Calculated properties

PET-OMAD-S (machine-learned potential) run on BaCaSi [Pnma, no. 62] finished: mean atomic volume = 31.6 A^3/atom